formula, system, theory, remark, Arrhenius activation energy for desorption of the gaseous product at 250 °C [eV], log10 of the first-order rate constant for desorption of the gaseous product in s⁻¹ at 250 °C
a-SiO2 with a surface OH coverage of 4.1 per nm², "reaction OH* + CF3COOH → O2CCF3* + H2O, 1.45 nm² supercell, gas pressure 10 Pa", transition-state theory on ωB97M-V//r2SCAN+rVV10, not checked against measurements; one patch of a glass that a learned potential made; the slab has a lower form, 0.49, 11.0
amorphous Si3N4 with 4.3 NH2 and 4.3 NH per nm², "reaction Ru(chd)(CO)3 → Ru(chd)(CO)2* + CO (Ru(chd)(CO)3 = tricarbonyl(1,3-cyclohexadiene)ruthenium), 1.16 nm² cell, gas at 10 Pa", transition-state theory on optB88-vdW//r2SCAN+rVV10, not checked against measurements; its edge-sharing tetrahedra may be unusually reactive; one patch of a glass that a learned potential made; the slab has a lower form, 0.14, 12.7